{"formula": "monoclinic GaAlBAs3", "sg": "Pm, No. 6", "case": "Se_{As} (site 6 of 6), substituted fraction x = 1/24", "xc": "hybrid DFT (HSE06)", "calculated widest gap near the Fermi level [eV]": 1.229, "calculated gap between filled and empty levels [eV]": 0.000}